Calculated properties

Calculations on the band of the bend of NH bonded to two Si (the higher in wavenumber of 2 such; 2 modes per cell) at the reacting site before the step O-H* + HfCl4 → O-HfCl3* + HCl on β-Si3N4(0001) functionalized with OH at 6.0/nm² and NH at 6.0/nm² (1.5 nm² cell) with DFT-PBEsol (remark: not checked against measurements; rough, from few k-points) yield an infrared band strength per cell, summed over the two in-plane axes of 420 km/mol.

Calculations on the band of the Mo-O stretch of O bonded to two Co and Mo (one mode per cell) at the reacting site after the step MoO2Cl2 → MoOCl2* + O* on bare Co(0001) (0.8 nm² cell) with DFT-PBEsol (remark: not checked against measurements; the product may have lower forms) yield an infrared intensity I⊥ (per cell, field perpendicular to the surface plane) of 0.0 km/mol.

With DFT-PBEsol, we obtain for the band of the antisymmetric deformation of CH3 bonded to Si (6 modes per cell) at the reacting site after the step O-H* + SiMe3(NMe2) → O-SiMe3* + HNMe2 on hydroxylated bixbyite Y2O3(111), with 3.1 bridging OH per nm² (1.9 nm² cell) (remark: not checked against measurements; the product may have lower forms) an infrared intensity I⊥ (per cell, field perpendicular to the surface plane) of 8.3 km/mol.

With DFT-PBEsol, we obtain for the band of the bend of OH bonded to Ga (the lower in wavenumber of 2 such; one mode per cell) at the reacting site before the step O-H* + Si(OEt)4 → O-Si(OEt)3* + EtOH on a-InGaZnO4 with 6.9 surface OH sites per nm² (1.2 nm² cell) (remark: not checked against measurements; one small patch, and a learned potential made the glass; rough, from few k-points) an infrared band strength per cell, summed over the two in-plane axes of 71 km/mol.

With rev-vdW-DF2, we obtain for the band of the B-H stretch of BH3 bonded to Si (the lower in wavenumber of 2 such; one mode per cell) at the reacting site after the step B2H6(g) → BH3* + BH3(g) (at two neighbouring top atoms (bare Si and bare Si)) on Si(111) slab with H atoms on the remaining surface sites (1.2 nm² cell) (remark: not checked against measurements; the product may have lower forms) an infrared intensity I⊥ (per cell, field perpendicular to the surface plane) of 13 km/mol.

With r2SCAN+rVV10, we obtain for the band of the bend of OH bonded to In and Si (one mode per cell) at the reacting site after the step O-SiMe3* + InMe3 → O-InMe2* + SiMe4 (earlier: SiMe3(NMe2) binds at O-H and loses NMe2 as HNMe2) on OH-terminated α-cristobalite SiO2(101) with 4.9 single Si-OH groups per nm² (1.6 nm² cell) (remark: not checked against measurements; the product may have lower forms) an infrared intensity I⊥ (per cell, field perpendicular to the surface plane) of 72 km/mol.

With r2SCAN+rVV10, we obtain for the band of the wag of NH2 bonded to Al (mixed with the rock of NH2 bonded to Al; Al-N stretch of NH2 bonded to Al; the highest in wavenumber of 4 such; one mode per cell) on AlN(0001), with NH2 on three in four of the top Al atoms and NH3 on the rest (1.0 nm² cell) (remark: not checked against measurements; the slab has an unscreened polarization field) an infrared intensity I⊥ (per cell, field perpendicular to the surface plane) of 0.6 km/mol.

With rev-vdW-DF2, we obtain for the band of the umbrella of CH3 bonded to C (2 modes per cell) at the reacting site before the step ZnEt* → Zn* + Et* (earlier: ZnEt2 dissociates at its bond to Et) on bare (0001)-oriented Ru (1.0 nm² cell) (remark: not checked against measurements) an infrared intensity I⊥ (per cell, field perpendicular to the surface plane) of 3.8 km/mol.

With r2SCAN+rVV10, we obtain for the band of the Si-O stretch of O bonded to two Al and Si (mixed with the bend of OH bonded to two Al; skeletal bend at Si bonded to three C and O; one mode per cell) at the reacting site before the step O-SiMe3* + TiCl4 → O-TiCl3* + SiMe3Cl (earlier: SiMe3(NMe2) binds at O-H and loses NMe2 as HNMe2) on hydroxylated α-Al2O3(0001), with 15.3 bridging OH per nm² (1.4 nm² cell) (remark: not checked against measurements) an infrared intensity I⊥ (per cell, field perpendicular to the surface plane) of 98 km/mol.

With DFT-PBEsol, we obtain for the band of the O-H stretch of weakly hydrogen-bonded OH bonded to Hf and Si (one mode per cell) at the reacting site after the step O-H* + HfCl4 → O-HfCl3* + HCl on (0001)-oriented SiC (4H polytype) with one OH bonded to each uppermost silicon atom (1.0 nm² cell) (remark: not checked against measurements; an idealized termination; the product may have lower forms) an infrared intensity I⊥ (per cell, field perpendicular to the surface plane) of 1.1 km/mol.

Calculations on the band of the bend of GeH bonded to three Ge (8 modes per cell) at the reacting site after the step Ge-H* + Hf(NMe2)4 → Ge-Hf(NMe2)3* + HNMe2 on hydrogen-terminated germanium (111) with one hydrogen atom on every surface atom (1.2 nm² cell) with r2SCAN+rVV10 (remark: not checked against measurements; the product may have lower forms) yield an infrared intensity I⊥ (per cell, field perpendicular to the surface plane) of 0.1 km/mol.

With DFT-PBEsol, we obtain for the band of the antisymmetric C-H stretch of CH3 bonded to N (the 3rd highest in wavenumber of 3 such; 2 modes per cell) at the reacting site after the step SiMe2(NMe2)2 → SiMe2(NMe2)* + NMe2* on pristine m-HfO2(-111) surface (1.3 nm² cell) (remark: not checked against measurements; the product may have lower forms; rough, from few k-points) an infrared band strength per cell, summed over the two in-plane axes of 48 km/mol.

With r2SCAN+rVV10, we obtain for the band of the C-C stretch of CH bonded to two C and Ir (mixed with the bend of CH bonded to two C and Ir; the 2nd highest in wavenumber of 3 such; one mode per cell) at the reacting site after the step RuCp2 → Ru(C5H5)* + C5H5* on bare Ir(111) (1.0 nm² cell) (remark: not checked against measurements; the product may have lower forms) an infrared intensity I⊥ (per cell, field perpendicular to the surface plane) of 0.0 km/mol.

Calculations on the band of the in-plane vibration of H bonded to three Mo (the higher in wavenumber of 2 such; one mode per cell) at the reacting site before the step NMe2* + H* → HNMe2 (earlier: HNMe2 dissociates at a bond to H) on bare (110)-oriented Mo (1.1 nm² cell) with r2SCAN+rVV10 (remark: not checked against measurements) yield an infrared intensity I⊥ (per cell, field perpendicular to the surface plane) of 0.0 km/mol.

With rev-vdW-DF2, we obtain for the band of the antisymmetric Si-H stretch of SiH3 bonded to Si (one mode per cell) at the reacting site after the step SiH4(g) → SiH3* + H* (at the two atoms of one dimer (bare Si and bare Si)) on clean 2×1-reconstructed Si0.75Ge0.25(001) surface (2.4 nm² cell) (remark: not checked against measurements; the product may have lower forms) an infrared intensity I⊥ (per cell, field perpendicular to the surface plane) of 0.9 km/mol.

Calculations on the band of the symmetric Mo-C stretch of C bonded to Mo and O (mixed with the skeletal bend at C bonded to Mo and O; one mode per cell) at the reacting site after the step Mo(CO)6 → Mo(CO)5* + CO* on bare (111)-oriented Cu (0.9 nm² cell) with DFT-PBEsol (remark: not checked against measurements; the product may have lower forms) yield an infrared intensity I⊥ (per cell, field perpendicular to the surface plane) of 0.3 km/mol.